Within r²SCAN, the magnesium manganese nitride Mg2MnN3 (space group P-1) (uniaxially strained by -3% along [001], zero transverse strain) is found to have a magnetic moment of 0.0 Bohr magnetons per atom. Within AM05, the Hf-Co-Pt compound Hf2Co2Pt (space group P4/mbm) is found to have a magnetic moment of 0.1 Bohr magnetons per atom.